Compound	System	Functional	Remark	Additional specific resistance due to the solute [fΩ m²]	Area-specific resistance [fΩ m²]	⟨R⟩ for electrons impinging from the (5 -14 3) grain [%]	⟨R⟩ for electrons impinging from the (-5 -13 6) grain [%]	Area-normalised Landauer conductance, G/A [×10¹⁵ S/m²]
C atom occupying an interstitial site at the asymmetric Σ23 (5 -14 3)/(-5 -13 6) interface between bcc Mo grains misoriented by 40.5°	site no. 52 of 82 in order of increasing energy from a machine-learning potential, 0.66 solutes per nm²	r2SCAN + Landauer transport	this method missed its lab check on pure metals' clean boundaries	0.049	0.976	54.7	54.0	0.5564